With LAK, we obtain for TiMoPt$_{4}$ (F-43m, no. 216) a density of states within about 0.2 eV of the Fermi level of 0.540 states/eV per atom, a spin polarisation near the Fermi level of -13.15 % and a largest spin moment on one atom of 1.767 μB.